Simulation summary

Formula; Space group; Functional; Remark; Highest phonon wavenumber at q = 0 (without LO–TO splitting) [cm-1]
cubic Sr2GaVO6; No. 225; DFT-PBEsol; without LO-TO splitting; 806